Calculated properties

pristine (-111) facet of monoclinic-phase ZrO2, etch step ClF3(g) → ClF2 (on 1 O) + F (on 1 Zr) (ClF3 breaking its Cl-F bond), 1.33 nm² cell by r2SCAN+rVV10 (remark: other bonds change too; charges from the smooth valence density) => partial charge (Bader) on the reacting zirconium at the transition state 2.66 e, partial charge (Bader) on the reacting oxygen at the transition state -1.10 e, partial charge (Bader) on the reacting chlorine at the transition state 1.15 e, partial charge (Bader) on the reacting fluorine at the transition state -0.43 e